Computed values

ruthenium palladium nickel silicide RuPd2NiSi4 [Pm, monoclinic] by DFT (r2SCAN) → electronic density of states near the Fermi level (within about 0.2 eV) 0.215 states/eV per atom
InSe [I4/mmm], -3% biaxial strain in the (110) plane by AM05 → electronic density of states near the Fermi level (within about 0.2 eV) 0.116 states/eV per atom
Ba2Ag4In3Ga intermetallic [P-4m2, tetragonal] by DFT (r2SCAN) → electronic density of states near the Fermi level (within about 0.2 eV) 0.643 states/eV per atom
manganese carbide Mn8C [Fm-3m, cubic] by hybrid DFT (HSE06) → electronic density of states near the Fermi level (within about 0.2 eV) 0.639 states/eV per atom, electron spin polarization in an energy window around E_F -64.54 %, maximum spin magnetic moment on a single atom 4.347 μB
Pd4NiCuSn2 [Pmmm] by DFT (r2SCAN) → electronic density of states near the Fermi level (within about 0.2 eV) 0.390 states/eV per atom
SbB2NAs2 [Imm2, orthorhombic] by HSE06+D3(BJ) → electronic density of states near the Fermi level (within about 0.2 eV) 0.162 states/eV per atom
IrCoPb2 intermetallic [P4/mmm, tetragonal] by r2SCAN+SOC → electronic density of states near the Fermi level (within about 0.2 eV) 0.590 states/eV per atom, maximum spin magnetic moment on a single atom 1.718 μB, maximum on-site orbital magnetic moment (absolute value) 0.114 μB
TiWAl6 intermetallic [C2/m, monoclinic], +0.5% uniaxial strain along [100] by DFT (r2SCAN) → electronic density of states near the Fermi level (within about 0.2 eV) 0.190 states/eV per atom, E(ε) − E(0) 0.305 meV atom⁻¹, axial stress under uniaxial loading (tensile positive) 1.327 GPa
AlB2-type molybdenum diboride, +1% uniaxial strain along [1-100], other dimensions held by DFT (LDA) → electronic density of states near the Fermi level (within about 0.2 eV) 0.478 states/eV per atom, mean carrier speed at the Fermi energy 6.604 10⁵ m/s, E(ε) − E(0) 1.634 meV atom⁻¹, axial stress under uniaxial loading (tensile positive) 6.245 GPa
TaSi3C4 [Amm2], at 3 GPa by GFN1-xTB (tight binding) → electronic density of states near the Fermi level (within about 0.2 eV) 0.517 states/eV per atom
TiCoCuAl intermetallic [F-43m, cubic] by DFT (PBEsol) → electronic density of states near the Fermi level (within about 0.2 eV) 0.882 states/eV per atom, mean carrier speed at the Fermi energy 2.490 10⁵ m/s, shear modulus (VRH average) 68.96 GPa, Young's modulus (Voigt–Reuss–Hill average) 182.7 GPa, C11 224.5 GPa, C12 147.8 GPa
Ta5Mn4Ni intermetallic [P4/mmm, tetragonal], +1% biaxial strain in the (001) plane by GAM → electronic density of states near the Fermi level (within about 0.2 eV) 0.641 states/eV per atom, E(ε) − E(0) 3.398 meV atom⁻¹, average in-plane stress (σ_xx + σ_yy)/2 (tensile > 0) 3.907 GPa
barium scandium rhodium oxide BaScRhO6 [P312, trigonal] by DFT (PBEsol) → electronic density of states near the Fermi level (within about 0.2 eV) 0.644 states/eV per atom, electron spin polarization in an energy window around E_F 60.81 %, maximum spin magnetic moment on a single atom 0.912 μB
TiZr3Rh4 intermetallic [Pmmm, orthorhombic] by WC → electronic density of states near the Fermi level (within about 0.2 eV) 0.927 states/eV per atom
MnFe2Co4Ni2 intermetallic [P3m1, trigonal], on the lattice of MnFe2Co4Pd2 by hybrid DFT (HSE06) → electronic density of states near the Fermi level (within about 0.2 eV) 0.389 states/eV per atom, electron spin polarization in an energy window around E_F -45.00 %, maximum spin magnetic moment on a single atom 3.725 μB
GeSi8C [R3m] by MS2 → electronic density of states near the Fermi level (within about 0.2 eV) 0.027 states/eV per atom
Nb7Ge [I4/mmm] by AM05 → electronic density of states near the Fermi level (within about 0.2 eV) 1.093 states/eV per atom
Sc2Hf3N4 [P-3m1] by DFT (PBEsol) → electronic density of states near the Fermi level (within about 0.2 eV) 0.320 states/eV per atom
magnesium cadmium selenide MgCdSe2 [P4/mmm, tetragonal] by r2SCAN+D4 → electronic density of states near the Fermi level (within about 0.2 eV) 0.060 states/eV per atom
Ag3PSe4 [P-43m, cubic] by DFT (r2SCAN) → electronic density of states near the Fermi level (within about 0.2 eV) 0.121 states/eV per atom
YSc2O3 [P-3m1] by DFT (r2SCAN) → electronic density of states near the Fermi level (within about 0.2 eV) 0.391 states/eV per atom
cobalt(II) telluride (CoTe) [P4/nmm, tetragonal] by hybrid DFT (HSE06) → electronic density of states near the Fermi level (within about 0.2 eV) 0.725 states/eV per atom, mean carrier speed at the Fermi energy 4.109 10⁵ m/s
platinum silicide Pt2Si3 [P-3m1, trigonal] by hybrid DFT (HSE06) → electronic density of states near the Fermi level (within about 0.2 eV) 0.337 states/eV per atom
rubidium gold thallium fluoride Rb2AuTlF6 [Fm-3m, cubic], on the lattice of Rb2AgTlF6 by DFT (PBEsol) → electronic density of states near the Fermi level (within about 0.2 eV) 0.270 states/eV per atom